Calculated properties

Formula, Symmetry, System, Theory, Remark, Te 3d core-level shift relative to the perfect crystal [eV], Core-hole screening component of the tellurium 3d XPS chemical shift vs. the defect-free crystal [eV]
zinc-blende CdTe, F-43m, "vacancy of Cd next to a vacancy of Cd, charge -2, atom: Te with 1 Te at 2.81 Å and 2 Cd at 2.89 Å, 2.1 Å from the defect", r2SCAN ΔSCF, "such values missed their lab check, which had only other elements; less sure, as charge may have moved towards the hole", 0.04, -0.06